Calculated properties

compound, symmetry, functional, result
Pb2InBr5 (lead indium bromide), "P2_1/c, #14", r2SCAN+rVV10, electron density-of-states effective mass 0.79 m_e; effective DOS Nc (T = 300 K) 1.8e+19 cm⁻³; CB1–CB2 separation 0.07 eV; mh* 1.0 m_e; density of states effective mass of holes 1.0 m_e; effective DOS Nv (T = 300 K) 2.5e+19 cm⁻³
BaSr2In6O12, P-6, r²SCAN, electron density-of-states effective mass 0.27 m_e; effective DOS Nc (T = 300 K) 3.5e+18 cm⁻³; CB1–CB2 separation 1.11 eV; mh* 5.0 m_e; density of states effective mass of holes 16 m_e; effective DOS Nv (T = 300 K) 1.6e+21 cm⁻³
La2TiNbN5 (lanthanum titanium niobium nitride), "Cmc2_1, #36", r²SCAN, electron density-of-states effective mass 0.63 m_e; effective DOS Nc (T = 300 K) 1.2e+19 cm⁻³; CB1–CB2 separation 1.01 eV; mh* 1.0 m_e; density of states effective mass of holes 1.9 m_e; effective DOS Nv (T = 300 K) 6.6e+19 cm⁻³
LiTl2CuTe2 (lithium thallium copper telluride), "Ibam, #72", r2SCAN+rVV10, electron density-of-states effective mass 0.57 m_e; effective DOS Nc (T = 300 K) 1.1e+19 cm⁻³; CB1–CB2 separation 0.94 eV; mh* 0.59 m_e; density of states effective mass of holes 3.9 m_e; effective DOS Nv (T = 300 K) 1.9e+20 cm⁻³
CaB2S4, "Cc, #9", r²SCAN, electron density-of-states effective mass 1.9 m_e; effective DOS Nc (T = 300 K) 6.7e+19 cm⁻³; CB1–CB2 separation 0.33 eV; mh* 1.9 m_e; density of states effective mass of holes 2.2 m_e; effective DOS Nv (T = 300 K) 8e+19 cm⁻³
Cs2LiScAt6, "Fm-3m, #225", r2SCAN+rVV10, electron density-of-states effective mass 8.1 m_e; effective DOS Nc (T = 300 K) 5.8e+20 cm⁻³; CB1–CB2 separation 0.00 eV; mh* 0.95 m_e; density of states effective mass of holes 3.7 m_e; effective DOS Nv (T = 300 K) 1.8e+20 cm⁻³
Na2HgS2, Pbca, r²SCAN, electron density-of-states effective mass 0.80 m_e; effective DOS Nc (T = 300 K) 1.8e+19 cm⁻³; CB1–CB2 separation 0.00 eV; mh* 2.9 m_e; density of states effective mass of holes 5.4 m_e; effective DOS Nv (T = 300 K) 3.2e+20 cm⁻³
LiBiO3, Pccn, r²SCAN, electron density-of-states effective mass 0.31 m_e; effective DOS Nc (T = 300 K) 4.2e+18 cm⁻³; CB1–CB2 separation 1.29 eV; mh* 2.8 m_e; density of states effective mass of holes 4.5 m_e; effective DOS Nv (T = 300 K) 2.4e+20 cm⁻³
RbBr2F11, "I4/mcm, #140", r²SCAN, electron density-of-states effective mass 4.7 m_e; effective DOS Nc (T = 300 K) 2.6e+20 cm⁻³; CB1–CB2 separation 0.07 eV; mh* 25 m_e; density of states effective mass of holes 19 m_e; effective DOS Nv (T = 300 K) 2.1e+21 cm⁻³
Lu2MoO6, I-42m, r²SCAN, electron density-of-states effective mass 7.7 m_e; effective DOS Nc (T = 300 K) 5.3e+20 cm⁻³; CB1–CB2 separation 0.72 eV; mh* 2.4 m_e; density of states effective mass of holes 13 m_e; effective DOS Nv (T = 300 K) 1.2e+21 cm⁻³
Rb2LaCeO4 (rubidium lanthanum cerium oxide), "P2/m, #10", r2SCAN+U, electron density-of-states effective mass 0.93 m_e; effective DOS Nc (T = 300 K) 2.2e+19 cm⁻³; energy separation to the next conduction band of the same spin 0.06 eV; density of states effective mass of holes 26 m_e; effective DOS Nv (T = 300 K) 3.4e+21 cm⁻³; energy offset ΔE to the next same-spin valence band 2.80 eV
In2PoSe2, "I4_1md, #109", r2SCAN+rVV10, electron density-of-states effective mass 0.17 m_e; effective DOS Nc (T = 300 K) 1.7e+18 cm⁻³; CB1–CB2 separation 0.60 eV; mh* 2.0 m_e; density of states effective mass of holes 2.8 m_e; effective DOS Nv (T = 300 K) 1.2e+20 cm⁻³